With r2SCAN+rVV10, we obtain for monolayer SnSe (SnS type) (at -2% strain along the armchair axis with the other axis held, in a form that is relaxed from a start with the two planes slid opposite ways, and the metals close together between the chalcogens, on the polar form's lattice) (remark: not checked against measurements) a relative energy (polar phase set to zero) of 259.69 meV per 4-atom cell. Calculations on an adatom of Cl on free-standing monolayer GaTe with rev-vdW-DF2 (remark: not checked against measurements) yield a formation energy for charge state q = 0, with Cl2 gas as the source of -0.03 eV. With harmonic transition-state theory on rev-vdW-DF2, we obtain for the reaction SiF2I* → SiFI* + F* on Si-terminated HfSi(210) (axes b < c < a) (remark: this method missed its lab check on barriers) a log10 of the forward rate coefficient in s⁻¹ at 200 °C of 9.6, a log10 of the forward rate coefficient in s⁻¹ at 300 °C of 10.2, a log10 of the forward rate coefficient in s⁻¹ at 400 °C of 10.7 and a log10(k_rev/s⁻¹) at 300 °C, per site at unit coverages of 10.0. With r²SCAN, we obtain for a Zn atom (bonded to 4 O; 2.33 Å from the defect) at interstitial H (charge -1; as a hydroxyl; nearest metals Zn at 2.3 Å, Zn at 2.3 Å, Zn at 2.5 Å, Zn at 2.6 Å and Zn at 2.8 Å) in amorphous In-Ga-Zn oxide (In:Ga:Zn = 2:1:3) (remark: such values missed their lab check; a learned potential made the glass; metals trap two of the electrons, and in HSE06 such forms are almost never as stable as charge +1; includes a lasting rearrangement of the glass) a ⁶⁷Zn quadrupolar coupling constant C_Q of -29.0 MHz and an EFG tensor asymmetry of 0.25. Calculations on an O atom (bonded to 1 In and 2 Ga at 1.82 to 2.12 Å) (the higher in coupling of 2 such) in amorphous InGaO_x (In/Ga = 1/2) (defect-free, quenched sample 6) with r2SCAN with semicore states (remark: such values missed their lab check; a learned potential made the glass) yield a nuclear quadrupole coupling constant C_Q of ¹⁷O of 5.20 MHz. Calculations on the gas-phase ligand exchange NbH3Cl2 + SiH4 → NbH4Cl + SiH3Cl with PW6B95-D3(BJ)//ωB97X-D3(BJ) (remark: not checked against measurements) yield a molar reaction enthalpy ΔrH at T = 298 K of 126.1 kJ/mol. With r2SCAN+rVV10//rev-vdW-DF2, we obtain for the decomposition of surface-bound CHOH to surface-bound COH and hydrogen adatom on Rh(100) (remark: not checked against measurements) a ΔE of reaction with adsorbates at infinite separation of -0.82 eV. With r²SCAN, we obtain for a Ga atom (bonded to 4 O; 3.38 Å from the defect) at interstitial H (charge -1; as H on metal; nearest metals Zn at 1.6 Å, In at 2.2 Å, Zn at 2.6 Å, Ga at 2.7 Å and Ga at 3.1 Å) in amorphous indium gallium zinc oxide with an atomic ratio of In:Ga:Zn = 1:3:6 (remark: such values missed their lab check; a learned potential made the glass; usually not the lowest form at this charge; includes a lasting rearrangement of the glass; the sign means little, as η is near 1) a ⁷¹Ga quadrupole coupling C_Q (eQV_zz/h) of -14.3 MHz and an EFG tensor asymmetry of 0.95. With r2SCAN+rVV10, we obtain for the etch step *AlF2 + HF(g) → *AlF2-F + H (on 1 O), where F is shared with Al (HF splitting its H-F bond; once the site has reacted with 2 HF) on amorphous-phase Al2O3 with a clean, unfunctionalized surface (at a site with one Al that starts bonded to F at 1.67, F at 1.75, O at 1.87, O at 1.89 and O at 1.94 Å, 1.11 nm² cell) (remark: one patch of a glass that a learned potential made; other bonds change too; the product isn't quite the equation's) a change in zero-point energy from the separated reactants to the product of 0.06 eV. Calculations on interstitial Si near the interface of SiO2 on Si(001) (model 3) (1.0 Å into the amorphous SiO2 from interface 1, bonded to 3 O at charge +2, bonded to 1 H + 3 Si at charge 0) with HSE06 (remark: one site in one model; one charge is only metastable; includes a wider rearrangement of the stack; the defect moves or rebonds away from this site; this method missed its lab check) yield a Fermi level above the amorphous SiO2 VBM at which charge states +1 and 0 have equal formation energy of 2.23 eV and a CTL (+1/0) depth below the a-SiO2 CBM of 5.24 eV. Calculations on a defect pair of Ga-site In and Ga-site Zn in β-Ga2O3 (charge -1, on the Ga site with 6 O at 1.94 to 2.07 Å, atom: O with 2 Ga at 1.84 to 2.01 Å, 1 In at 2.12 Å and 1 Zn at 2.21 Å, 2.1 Å from the defect) with r2SCAN ΔSCF (remark: such values missed their lab check) yield an O 1s core-level shift relative to the same site in the perfect crystal of -0.78 eV, an O 1s core-level binding energy shift relative to the average over O sites in the perfect crystal of -0.68 eV, an initial-state contribution to the O 1s core-level shift relative to the same site in the perfect crystal of -0.79 eV and a final-state contribution to the O 1s core-level shift relative to the same site in the perfect crystal of 0.01 eV. With r²SCAN, we obtain for a Zn atom (bonded to 4 O; 4.00 Å from the defect) at an O vacancy (charge 0; the missing O was bonded to 4 In; nearest metals In at 1.8 Å, In at 2.1 Å, In at 2.2 Å, In at 2.8 Å and In at 3.5 Å) in amorphous indium gallium zinc oxide with an atomic ratio of In:Ga:Zn = 4:1:1 (remark: such values missed their lab check; a learned potential made the glass; includes a lasting rearrangement of the glass) a ⁶⁷Zn quadrupolar coupling constant C_Q of -21.8 MHz and an EFG tensor asymmetry of 0.89. Calculations on the step Si2H6* + Cl* → SiH3SiH2* + HCl* on Si-terminated Mo3Si(110) at a pre-existing Cl coverage of 8.9 per nm² (1.35 nm² cell) with RPBE//rev-vdW-DF2 (remark: the barrier may be too high, as the path starts above the reactants' lowest state; the surface itself rearranges; the layer rearranges into a higher form than its reference, and a lower one may exist; the clean surface was searched harder than the layer; it binds differently on the clean surface) yield a change in apparent activation energy relative to the clean surface, both measured from the gas phase of 4.62 eV. With r²SCAN, we obtain for Ca on Ni's site in Ni2Si [Pnma] (the lowest of the inequivalent sites, rich limits set by the pure elements or spontaneous vacancies, ignoring other compounds) (remark: not checked against measurements) a Ca impurity formation energy in the Ni-rich limit, referenced to bulk Ca of 2.79 eV and a Ca impurity formation energy in the Si-rich limit, referenced to bulk Ca of 2.00 eV. Calculations on an In atom (with a share of the trapped electrons; neighbours O at 2.13, 2.17, 2.24 and 2.40 Å; nearest metal Ga at 2.99 Å; 4.08 Å from the defect) at interstitial H (charge -1; as a hydroxyl; nearest metals In at 2.4 Å, In at 2.5 Å, In at 2.5 Å, In at 2.9 Å and Ga at 3.2 Å) in amorphous InGaO_x (In/Ga = 2/1) with r²SCAN (remark: a learned potential made the glass; it may ionize in a larger cell; metals trap two of the electrons, and in HSE06 such forms are almost never as stable as charge +1; includes a lasting rearrangement of the glass) yield a gain ΔNs in sphere-integrated s-state occupation, referenced to the same atom in the defect-free system of 0.16. Calculations on ferroelectric orthorhombic (Pca2_1) Hf0.5Zr0.5O2(001) sandwiched between RuAl(110) electrodes under short-circuit conditions (8 cation planes thick, ordered alloy, CsCl-type RuAl strained to fit the film, abrupt single-domain model, polarization counted from cubic fluorite, with 1/2 O added for each outermost cation at its top interface, polarized toward the top interface) with TASK on r2SCAN+rVV10 geometries (remark: not checked against measurements) yield an electric field in the film perpendicular to the interfaces (positive in the polarisation direction) of 0.1 MV/cm. Calculations on a shorted capacitor of wurtzite Al0.67Sc0.33N (0001) between Mo(110) electrodes (8 cation planes thick, ordered alloy with zigzag chains of the rarer cation, bcc Mo strained to fit the film, abrupt single-domain model, with Ru in place of the metal of the electrode's first plane at its top interface, polarized away from the top interface) with TASK on r2SCAN+rVV10 geometries (remark: the same calculation in HSE06 missed its lab check; an electrode reconstructed) yield an electron injection barrier at the electrode from which the polarization points away of 2.00 eV, an electron injection barrier at the electrode to which the polarization points of 1.72 eV, an EF − EV at the interface that the polarisation points away from of 1.90 eV and a hole barrier Φh at the interface with positive bound polarization charge of 2.17 eV. Calculations on the gas-phase protolysis ZrF4 + HN(CH3)2 → Zr(N(CH3)2)F3 + HF with transition-state theory with Eckart tunneling on ωB97M-V//ωB97X-D3(BJ) (remark: this method missed its lab check on rates) yield a base-10 logarithm of the limiting high-pressure rate constant k∞ in cm³ molecule⁻¹ s⁻¹ at 100 °C of -24.3, a base-10 logarithm of the limiting high-pressure rate constant k∞ in cm³ molecule⁻¹ s⁻¹ at 200 °C of -21.8, a base-10 logarithm of the limiting high-pressure rate constant k∞ in cm³ molecule⁻¹ s⁻¹ at 300 °C of -20.1 and a base-10 logarithm of the limiting high-pressure rate constant k∞ in cm³ molecule⁻¹ s⁻¹ at 400 °C of -19.0. With r²SCAN, we obtain for C segregant at the Σ3 (111)[1-10] STGB in bcc Ta (most stable site, one solute atom per 0.76 nm²) a minimum C-Ta distance from the solute of 2.12 Å and a volume of the Voronoi polyhedron around the C solute of 10.5 Å3. With DD-PBE0 on HSE06 geometries, we obtain for Mg-site Zr in B1 MgO (charge 0, spin 1, about D4h symmetry, nucleus: O with 5 Mg at 1.98 to 2.12 Å and 1 Zr at 2.28 Å, 2.28 Å from the atom with the most spin, mean of 2 alike) a ¹⁷O A_iso of -0.54 MHz, a ¹⁷O anisotropic hfi parameter (A∥ − a)/2 of 3.25 MHz, a nuclear quadrupole coupling constant of ¹⁷O of -0.10 MHz and an integrated spin magnetization in the atom's Voronoi volume of 0.104 electrons. Calculations on a Cl atom (bonded to Si of the surface) of reacted WCl6 (split into Cl5W (on Co and Si) and Cl (on Si)) on clean CoSi2(111) with the surface stacking sequence Si/Co/Si (coverage 0.91 per nm²) with r2SCAN on r2SCAN+rVV10 geometries (remark: other products may be lower) yield a Bader charge on Cl in the ground state of -0.72 e, a Bader charge of Cl with the core hole (hole charge included) of -0.06 e and a Bader electrons gained by the adsorbate upon core-hole creation (overestimates the charge transfer) of 0.49. With r2SCAN+rVV10, we obtain for partially Br-exchanged GaN(10-10) (4.1 OH per nm² replaced by Br), originally with one OH on each top Ga and one H on each top N (0.99 nm² cell) a valence band edge of the top half of the slab, referenced to the vacuum level of -6.58 eV and a lowest empty level of the top half of the slab, measured from vacuum of -4.36 eV. Calculations on a defect pair of O-site N and La-site Sr in rhombohedral AlLaO3 (charge +2, C1 symmetry, local vibrational mode: the 2nd highest of 3 found about its light atoms, mainly a stretch of O-N) with r²SCAN (remark: its lab check passed, but had no case like this) yield an isotopic shift in harmonic frequency on replacing the defect's ¹⁴N with ¹⁵N of -5.2 cm^-1 and a ¹⁶O → ¹⁸O isotope shift of the harmonic frequency for a nearby O atom of -28.1 cm^-1. Calculations on the etch step (*O)3Si(SH) + HF(g) + H2O(g) → (*O)3SiF + H2O(g) + H2S(g) (HF replacing SH, with H2O as the proton's relay) on SiO2(101) surface in the α-cristobalite phase with a silanol number of 4.9 OH/nm² (single silanols) (1.63 nm² cell) with RPBE//r2SCAN+rVV10 (remark: not checked against measurements) yield a combined adsorption energy E_ads of both molecules in the pre-reaction complex (negative if favourable) of -0.77 eV.